Calculated properties

substrate-free TiO2 film (tetragonal rutile, P42/mnm) with (001) orientation and 10 layers of cations, 2×2 slab, coverage of 4 HF per 84 Å² on each face by r2SCAN+rVV10 (remark: not checked against measurements; these methods wrongly put other TiO2 phases below rutile) → total energy referenced to the bulk P42/mnm rutile phase and isolated HF molecules (T = 0 K) 29.8 meV per cation